{"compound": "Al₂SeS", "space_group": "Pmn2₁, no. 31", "method": "HSE06@PBE", "theoretical smallest direct gap [eV]": 2.447}
{"compound": "Ca₃VCAs₂", "space_group": "P6̄m2, no. 187", "method": "PW91", "theoretical bandgap [eV]": 0.0}
{"compound": "TiW3CN3", "space_group": "P3m1", "method": "PET-OMat-S (machine-learned potential)", "bulk modulus K [GPa]": 322}
{"compound": "TaVN₂", "space_group": "Imm2, no. 44", "method": "PBE", "longest V bond length in the first coordination shell [angstrom]": 2.217}
{"compound": "Ti₂Cl₃I₃", "space_group": "Pm, no. 6", "system": "uniaxial strain ε = +1.5% along [010]", "method": "PBE+D3(BJ)", "longest I bond length in the first coordination shell [angstrom]": 2.811, "mean transverse normal strain [%]": -0.272}
{"compound": "P₂S₅", "space_group": "Fdd2, no. 43", "method": "PBEsol", "remark": "doubtful", "direction-averaged hole mass m_h (harmonic mean) [m₀]": 1.278}
{"compound": "WMoS₂Te₂", "space_group": "P6̄m2, no. 187", "system": "under 6 GPa", "method": "rVV10", "average volume per atom [A^3/atom]": 20}
{"compound": "BaZrO₂Cl₂", "space_group": "P4mm, no. 99", "system": "under 8 GPa", "method": "PBEsol", "theoretical bandgap [eV]": 2.0}